GeSi<sub>3</sub>C<sub>3</sub>Sn (C2), neutral antisite Si on the Sn sublattice, 32-site supercell, all Δμ = 0 relative to the elemental phases by PBEsol+D3(BJ) (remark: doubtful: it includes the strain energy of another functional's geometry) → ΔE<sub>f</sub> -0.75 eV
LaHfRh<sub>2</sub> (P4/mmm), neutral antisite La on the Hf sublattice, 32-site supercell, all Δμ = 0 relative to the elemental phases by r2SCAN → ΔE<sub>f</sub> 1.23 eV
Y<sub>4</sub>SnPTe<sub>2</sub> (P2/m), neutral antisite P on the Te sublattice (site 2 of 2), 32-site supercell, all Δμ = 0 relative to the elemental phases by PBEsol → ΔE<sub>f</sub> -0.27 eV
Pd<sub>4</sub>Ge (Cmmm), neutral H in an interstitial position, supercell of 30 atoms, under germanium-rich conditions by r2SCAN+SOC (remark: doubtful: it includes the strain energy of another functional's geometry) → ΔE<sub>f</sub> -0.09 eV